First-principles data

formula, space group, system, theory, remark, ω_max(Γ) [cm-1]
Sr2BiF2, I4/mmm, -, GAM, without LO-TO splitting, 281
BaMgAsBr, P4/nmm, +1% biaxial strain in the (110) plane, PET-OMAD-S (machine-learned potential), without LO-TO splitting, 264
tetragonal rhenium nitride tetrachloride, I4, -, DFT (LDA), without LO-TO splitting, 979
orthorhombic Sn2Ge4SiC, Fmm2, +1.6% uniaxial strain parallel to [001], DFT-HSE06, without LO-TO splitting, 569
orthorhombic Ga4P3Sb, Amm2, -, optPBE-vdW, without LO-TO splitting, 339
monoclinic ZnMg2S3, Cc, with the lattice vectors of Mg2ZnSe3, PET-OMat-S (machine-learned potential), without LO-TO splitting, 266
rhombohedral LaNa2RbI6, R3, -, DFT-r2SCAN, without LO-TO splitting, 149
tetragonal NbSrNO2, I4cm, +1% uniaxial strain parallel to [110], SevenNet-l3i5+D3(BJ) (machine-learned potential), without LO-TO splitting, 891
trigonal Zn2STe, P3m1, -2.4% biaxial strain parallel to (11-20), Stillinger-Weber (force field), without LO-TO splitting, 456
trigonal Mg2SrH6, P-31m, "-2.25% biaxial strain in (11-20), no Poisson relaxation", vdW-DF-C09, without LO-TO splitting, 1399
trigonal Zn3HgSTe3, P3m1, +0.8% biaxial strain parallel to (10-10), Stillinger-Weber (force field), without LO-TO splitting, 398
cubic Ni7Mn, Fm-3m, "-2.25% biaxial strain in (001), no Poisson relaxation", DFT-HSE06, "doubtful: the cells may be in different spin or electronic states, so their differences needn't come from the stated change; without LO-TO splitting", 345